Computed values

Formula & Symmetry & System & Method & Remark & Result \\
\hline
α-cristobalite SiO$_2$(101) with 4.9 Q3 silanols (single Si-OH) per nm² & - & reaction O-Sb(OEt)2* + Sb(SiMe3)3 → O-Sb(OEt)(Sb(SiMe3)2)* + SiMe3(OEt) (ligand swap with a co-reactant; following O-H* + Sb(OEt)3 → O-Sb(OEt)2* + EtOH; the grafted Sb is bonded to one O of the surface), surface cell area 1.63 nm² & RPBE//r2SCAN+rVV10 & not checked against measurements; includes a rearrangement after desorption & overall reaction barrier, maximum energy rise from any state to a subsequent state, including product desorption 2.19 eV \\
tetragonal IrO$_2$ & P4$_2$/mnm & interstitial Cl diffusion, kick-out configuration with Cl in place of O at the energy minimum, transport along the fastest axis [001] & r2SCAN + harmonic transition-state theory & not checked against measurements; one saddle of the network is mostly a move of host atoms, with an assumed prefactor; an unconverged hop may be higher; a lower path may have been missed; most of the impurity would be trapped at vacancies, so a measured diffusivity would be lower; reaching this path from the most stable site may cost more & log10 of the diffusion coefficient in m²/s at 100 °C -16.2; log10 of the diffusion coefficient in m²/s at 400 °C -12.3; log10 of the diffusion coefficient in m²/s at 800 °C -10.6; activation energy for diffusion from the Arrhenius slope at 400 °C 0.63 eV; log10 D$_0$ (D$_0$ in m²/s, T = 400 °C) -7.6 \\
hexagonal Ti$_3$SiC$_2$ & P6$_3$/mmc & Pt diffusion via vacancies, on the Si sublattice, in a pair with one Si vacancy & RPBE on r2SCAN geometries & the same calculation in r2SCAN missed its lab check; diffusion in real samples may be far faster & activation energy for diffusion including the vacancy formation energy relative to bulk silicon 2.59 eV \\
bare Si$_{0.5}$Ge$_{0.5}$(100) in the p(2×2) buckled-dimer reconstruction & - & C atom (in CH3In; bonded to 3 H and In) of reacted InMe3 (split into CH3In (on Ge and Si), CH3 (on Ge) and CH3 (on Si)), coverage 0.82 × 10¹⁴ cm⁻² & PBEsol ΔSCF on r2SCAN+rVV10 geometries & its lab check passed, but had no case like this; one random arrangement of the alloy; other products may be lower & C 1s core ionization energy (relative to the vacuum level of the surface with no adsorbate, calibrated using one experimental peak) 288.50 eV \\
MgO(100) with 2 F substituted for each O at 8.5 per nm², from the bare surface & - & recoil ejection of MgF from the surface, kick along the outward normal to the group MgF as a whole with ligands that it shared with its neighbours, which has 3 Mg-F, 1 Mg-O and 1 F-Mg bonds to the surface and whose Mg is outermost, 1.41 nm² cell at 0 K & r2SCAN & - & pre-recoil average Bader net charge of the fluorine atoms bonded to it -0.87 e; pre-recoil average Bader net charge of the magnesium atoms bonded to it 1.71 e; pre-recoil average Bader net charge of the oxygen atoms bonded to it -1.65 e \\
rutile TiO2 with 1 In for Ti and 1 F for O in 16 formula units & - & lowest arrangement found, stress-free, space group Cm, the ideal rutile cell's axes a ≤ b, single domain at 0 K and fixed strain & LDA & the same calculation in r2SCAN+rVV10 missed its lab check; functionals disagree on how polar it is; the cell is polar, so this may be a frozen ferroelectric's response; undoped rutile TiO2 comes out much too soft & minimum principal static relative permittivity 200; middle eigenvalue of ε$_{static}$ 389; static relative permittivity ε$_r$ (maximum principal value) 472 \\
Nb on Zr's site in amorphous Zr41Si11N48 & - & mean over sites & r2SCAN & a learned potential made the glass & Bader charge of Nb 1.97 e; Bader atomic volume of Nb 12.4 Å^3; magnetic moment of Nb 0 μB; first-neighbour distance of the Nb atom 2.00 angstrom \\
glassy In$_2$O$_3$ & - & O atom (bonded to 4 In; 2.51 Å from the defect) at interstitial H (charge -1; as H on metal; nearest metals In at 1.9 Å, In at 2.0 Å, In at 2.8 Å, In at 3.3 Å and In at 3.6 Å) & LAK on r2SCAN geometries & such values missed their lab check; a learned potential made the glass; usually not the lowest form at this charge & oxygen-17 quadrupolar coupling C_Q 2.77 MHz \\
(CH3)2NNH2 adsorbed on Mo(110) precovered with 1.7 PhEt per nm² & - & 1.75 nm² cell, PhEt: ethylbenzene & optB88-vdW//rev-vdW-DF2 & the same calculation in rev-vdW-DF2 missed its lab check on clean surfaces; the search may have missed a lower arrangement of the layer & energy of adsorption (negative = exothermic) -1.38 eV \\
Zr-doped InAs (F-43m, 5.6×10²⁰ cm⁻³, 3.12% of In sites substituted) & - & periodic array of neutral dopants, at the undoped r2SCAN+rVV10 lattice, site symmetry 222, no spin-orbit coupling & LAK on r2SCAN geometries & not checked against measurements; another form is close in energy, and other methods may prefer it; dopant states pin the Fermi level, so the carrier count is an estimate & mean energy of the third-lowest majority-spin Zr d level in the conduction band above the valence band edge 2.27 eV; bottom of the third-lowest majority-spin Zr d level in the conduction band (above the valence band edge) 2.03 eV; top of the third-lowest majority-spin Zr d level in the conduction band (above the valence band edge) 2.40 eV; third-lowest majority-spin Zr-d level occupancy in the conduction band 0.0 %; share on Zr of the third-lowest majority-spin Zr d level in the conduction band 27 % \\
fluorinated ZnO(10-10) (wurtzite) with F at 11.9 per nm² & - & surface Zn atom (bonded to O and 2 F, and to O of the adsorbate; 0.9 Å below the adsorbate-free surface's top heavy atom) beside intact adsorbed MeOH, coverage 0.75 × 10¹⁴ cm⁻² & PBEsol ΔSCF on r2SCAN+rVV10 geometries & its lab check passed, but had no case like this; the surface is metastable, as it has a lower form & ΔBE(Zn 2p3/2) vs. the substrate peak -0.02 eV \\
Al vacancy near the heterointerface of Al$_{0.5}$Ga$_{0.5}$N grown pseudomorphically on GaN(0001) & - & 6.0 Å into the Al0.5Ga0.5N from interface 2, the N face, (000-1), of GaN against Al0.5Ga0.5N, at a site bonded to 4 N, Fermi level at the VBM of GaN, against fcc Al & r2SCAN & one site in one model; the defect moves or rebonds away from this site; not converged with the cell's size; not checked against measurements & formation energy, charge state +4 10.22 eV; formation energy, charge state +3 9.57 eV \\